Q: What does optB88-vdW give for Nb substituting for Zr in ZrTiS4 [P-3m1] (1 in 4) (remark: doubtful)?
A: The total spin moment ms of the cell is 0.096 μ_B and the maximum atom-resolved spin moment is 0.041 μ_B.

Task: estimate the PBEsol result for the (100) surface of ordered Na0.5Li0.5AlSe2 [No. 20] (9.1 Å thick).
Answer: calculated smallest direct gap 1.231 eV

Task: estimate the PBEsol result for the (100) surface of PdSe2 [Pa-3] (9.3 Å film).
Answer: surface energy per unit area 0.35 J m-2

Q: What does PBEsol+D3(BJ) give for the (0001) surface of trigonal Te [P3121] (6.0 Å film)?
A: The calculated smallest direct gap is 0.979 eV.
As measured, bulk Te (P3121) has a band gap of 0.33 eV (0 K).

Task: estimate the SevenNet-0 (machine-learned potential) result for ordered Cs0.5K0.5HF2 [No. 97] (remark: doubtful: the cell and its end members may not have kept one structure).
Answer: ΔE_mix vs. I4/mcm KHF2 and I4/mcm CsHF2 23.04 meV per atom

Q: What does LDA give for the neutral Se vacancy (V_Se) (site 2 of 3) in a sheet of ZrSSe (cell size N_atoms = 24)?
A: The vacuum work function is 5.24 eV.

Q: What does vdW-DF-cx give for the (110) surface of Co3Ni [P4/mmm] (5.2 Å film)?
A: The density of electronic states g(E) within roughly 0.2 eV on either side of the Fermi level is 1.502 states/eV per atom, the spin polarization near the Fermi level is -81.78 % and the maximum atom-resolved spin moment is 1.820 μ_B.

Task: estimate the r²SCAN result for O-site F (F_O) (next to 1 W) in tungsten trioxide [No. 113] (site fraction 1/24).
Answer: substitution energy E_sub -0.79 eV

Task: estimate the r²SCAN result for bcc iron (remark: doubtful).
Answer: VRH shear modulus G 64.78 GPa, isotropic Young's modulus in the Voigt–Reuss–Hill (VRH) scheme 173.0 GPa, elastic stiffness c11 223.1 GPa, elastic stiffness c12 151.8 GPa, elastic stiffness c44 96.51 GPa and ν (Hill average) 0.336
In experiments on Fe (Im-3m), the shear modulus is 83 GPa (bcc), the Young's modulus is 207 GPa (ingot iron), the C11 is 230 GPa (bcc), the C12 is 141 GPa (α, bcc, single crystal, 298 K), the C44 is 116 GPa (α, 298 K) and the Poisson's ratio is 0.29 (α, bcc).

Task: estimate the r²SCAN result for O-site N (N_O) (next to 3 Sn) in Zn2Sn3O8 [No. 186] (site fraction 1/16).
Answer: a-axis length 6.291 Å, unit-cell parameter c 9.261 Å, mean distance between the dopant and its 3 nearest neighbours 2.091 Å and ΔV_atom/V_atom 0.330 %

Q: What does PBEsol give for the (11-20) surface of InAlO3 [No. 161] (10.3 Å thick)?
A: The VBM depth below vacuum is 6.67 eV.

Task: estimate the r²SCAN result for CaZn2P2 [No. 12] (with +1.5% equibiaxial strain applied parallel to (11-20)).
Answer: calculated maximum bandgap in the neighbourhood of the Fermi energy 1.065 eV and calculated energy of the lowest unoccupied state relative to the highest occupied state 1.065 eV

Q: What does MACE-MPA-0 (machine-learned potential) give for Ti3Ni3GeSi2 [No. 174]?
A: The VRH shear modulus G is 78.99 GPa, the isotropic Young's modulus in the Voigt–Reuss–Hill (VRH) scheme is 204.7 GPa, the elastic stiffness c11 is 238.6 GPa, the elastic stiffness c12 is 105.2 GPa, the elastic stiffness c13 is 142.3 GPa and the elastic stiffness c33 is 257.2 GPa.

Task: estimate the PBEsol result for Hf substituting for Nb (site 3 of 3) in TaNb5N6 [Pmm2] (10% Hf) (remark: doubtful).
Answer: total spin moment ms of the cell 0.165 μ_B and maximum atom-resolved spin moment 0.038 μ_B

Q: What does HSE06@PBE give for an ultrathin sheet of ordered In0.5Ga0.5S [No. 160] (layer count 2) (remark: doubtful)?
A: The VBM depth below vacuum is 6.25 eV.

Q: What does r²SCAN give for the (111) surface of cubic cadmium fluoride (9.5 Å thick)?
A: The VBM depth below vacuum is 8.61 eV.
When CdF2 (Fm-3m) is measured, the ionisation energy is 11.7 eV (photoemission threshold, Ar-sputtered and annealed surface, UPS).

Q: What does PW91 give for the (100) surface of Ta2NbC3 [No. 12] (20.0 Å thick) (remark: doubtful: it includes the strain energy of another functional's geometry)?
A: The surface energy per unit area is 1.55 J m-2.

Q: What does HSE06 give for the (111) surface of cubic diamond (carbon) (slab thickness 12.3 Å, H-passivated)?
A: The calculated smallest direct gap is 3.322 eV.
As measured, bulk C (diamond, Fd-3m) has a smallest direct gap of 7.2 eV (298 K).

Task: estimate the LDA result for the neutral Ni vacancy (V_Ni) (site 1 of 2) in CoNi3Si8 [No. 65] (24-atom cell, chemical potentials of the pure elements) (remark: doubtful: it includes the strain energy of another functional's geometry).
Answer: formation energy E_f 2.78 eV

Q: What does PET-MAD-S 1.6 (machine-learned potential) give for the (100) surface of TaVO5 [No. 31] (7.5 Å thick)?
A: The surface energy per unit area is 0.45 J m-2.

Task: estimate the PBEsol result for the (110) surface of face-centered cubic cesium (16.1 Å thick).
Answer: average nearest-neighbor distance 5.309 Å, film thickness (nucleus to nucleus) 13.27 Å and smallest interatomic separation 5.297 Å

Task: estimate the PW91 result for Ge3Si2C3 [No. 156].
Answer: density of electronic states g(E) within roughly 0.2 eV on either side of the Fermi level 0.197 states/eV per atom

Q: What does SevenNet-l3i5 (machine-learned potential) give for InAl3O6 [R3]?
A: The VRH shear modulus G is 105.5 GPa, the isotropic Young's modulus in the Voigt–Reuss–Hill (VRH) scheme is 269.5 GPa, the elastic stiffness c11 is 380.8 GPa, the elastic stiffness c12 is 156.8 GPa, the elastic stiffness c13 is 104.4 GPa and the elastic stiffness c33 is 333.2 GPa.

Task: estimate the PBE result for the (0001) surface of hexagonal close-packed nickel (18.4 Å thick).
Answer: net magnetic moment μ 0.61 μ_B/atom